Simulation summary

compound & space group & system & functional & density of states within about 0.4 eV of the Fermi level [states/eV per atom] \\
\hline
rhombohedral HfZn3Ga3 & R-3m, no. 166 & - & vdW-DF3-opt2 & 0.293 \\
B2 cobalt monoaluminide & Pm-3m, no. 221 & substitutional Ni impurity at the Co site (NiCo), 1 of 16 replaced & AM05 & 0.516 \\
rhombohedral Ga2B5N6P & R3m, no. 160 & - & HSE & 0.012 \\
tetragonal Ba3MgAg2 & P4/mmm, no. 123 & - & HSE & 0.791 \\
monoclinic ordered PtSe1.5Te0.5 & Pm, no. 6 & - & DFT-LDA & 0.320 \\
Zr5Ge3N & P63/mcm & neutral Zr-on-Ge antisite, 36-atom cell & r2SCAN+SOC & 0.469 \\
ScNi2Si & P63/mmc & neutral Sc vacancy, 32-atom cell & HSE & 0.385 \\
tetragonal CaMgGa2 & P4/mmm, no. 123 & substitutional Sn impurity at the Ga site (SnGa), 1 of 16 replaced & HSE12 & 0.279 \\
V2S & P4/nmm & - & MS-PBEl & 0.676 \\
tetragonal NbMo11Al4 & I-42m, no. 121 & neutral Mo-site vacancy (VMo) (site 3 of 3), periodic cell with 32 atoms & HSE & 0.399 \\
monoclinic HfW2TiSi4 & Pm, no. 6 & substitutional Ga impurity at the Si site (GaSi) (site 1 of 4), 1 of 16 replaced & DFT-LDA & 0.513 \\
orthorhombic ScCuAlSn & Pmmm, no. 47 & - & r²SCAN & 0.337 \\